First-principles data

A Ga atom (bonded to 4 O; 3.70 Å from the defect) at interstitial H (charge -1; as a hydroxyl; nearest metals Ga at 2.4 Å, In at 2.5 Å, In at 2.6 Å, Ga at 3.1 Å and In at 3.2 Å) in amorphous In-Ga mixed oxide with a molar In-to-Ga ratio of 1:1 was studied in HSE06 on r²SCAN geometries (remark: such values missed their lab check; a learned potential made the glass; metals trap two of the electrons, and in HSE06 such forms are almost never as stable as charge +1; includes a lasting rearrangement of the glass), where its NQCC C_Q for Ga-71 equals 17.1 MHz.
the gas-phase abstraction Rh(EtCp)(chd) + OH → Rh(cyclo[C(CH2CH2)CHCHCHCH])(chd) + H2O (chd: 1,3-cyclohexadiene) was studied in ωB97X-D3(BJ), where its doublet TS entropy relative to isolated reactants (T = 298 K, p = 1 bar) equals -147.6 J/(mol K) and its ΔZPE‡ (doublet, relative to separated reactants) equals -4.7 kJ/mol.
Within HSE06, a Ti-for-In substitution in indium nitride InN (charge +1) (remark: from a small supercell, whose images affect the defect strongly) is found to have an on-site force constant of Ti along the softest direction of 22.4 eV/Å², an on-site force constant of Ti along the intermediate principal axis of 23.2 eV/Å² and an on-site force constant of Ti along the stiffest direction of 23.2 eV/Å².
The 12 Ga atoms in amorphous In-Ga-Zn oxide (In:Ga:Zn = 4:1:1) (defect-free, quenched sample 6) was studied in r²SCAN (remark: such values missed their lab check; a learned potential made the glass), where its mean absolute ⁷¹Ga quadrupolar coupling constant C_Q over all sites equals 17.9 MHz, its ⁷¹Ga QCC C_Q (mean magnitude over the 9 atoms with oxygen coordination number 4) equals 18.8 MHz and its ⁷¹Ga QCC C_Q (mean magnitude over the 3 atoms with oxygen coordination number 5) equals 15.4 MHz.
Me-amd adsorbed on Si-terminated NiSi2(111) precovered with 15.6 Si per nm² (1.15 nm² cell, Me-amd: N,N'-dimethylacetamidinate) was studied in rev-vdW-DF2 (remark: the surface itself rearranges; the layer rearranges into a lower form than its reference), where its adsorbate net charge from Bader charge analysis equals -0.84 e, its work function change upon adsorption, ΔΦ equals -1.64 eV and its maximum harmonic vibrational wavenumber of the adsorbate equals 3091 cm-1.
Within HSE06, vacant O site near the boundary between HfO<sub>2</sub> and GaN(0001) (3.7 Å into the amorphous HfO2 from interface 1, the Ga face, (0001), of GaN against HfO2, at a site bonded to 3 Hf, Fermi level at the VBM of GaN, against O2 molecules) (remark: one site in one model; includes a wider rearrangement of the stack; not converged with the cell's size; a lower structure may be missing; not checked against measurements) is found to have a defect formation energy in charge state +2 of -1.57 eV.
Within r²SCAN, an O atom (bonded to 1 In and 3 Zn; 3.79 Å from the defect) at an O vacancy holding one H (charge -1; as H on metal; the missing O was bonded to 2 In and 2 Zn; nearest metals Zn at 2.1 Å, In at 2.2 Å, In at 2.3 Å, Zn at 2.8 Å and Zn at 3.0 Å) in amorphous In-Zn mixed oxide with a molar In-to-Zn ratio of 1:3 (remark: not checked against measurements; a learned potential made the glass; it may ionize in a larger cell; metals trap two of the electrons, and in HSE06 such forms are almost never as stable as charge +1; without the cell's charged background, about 0.2 eV higher per unit of positive charge; with the core hole its sign may differ) is found to have an initial-state O 1s core-level binding energy shift relative to the O average in the defect-free film of -0.57 eV and a change in the atom's initial-state O 1s binding energy on introducing the defect of -0.02 eV.
Within HISS, near-interface aluminum vacancy in a-Al<sub>2</sub>O<sub>3</sub>/a-InGaZnO<sub>4</sub> (1.8 Å into the amorphous Al2O3 from interface 1) (remark: one site in one model; the same calculation in HSE06 missed its lab check) is found to have an E(0/-1) − E<sub>V</sub>, with E<sub>V</sub> of amorphous InGaZnO<sub>4</sub> of 1.26 eV.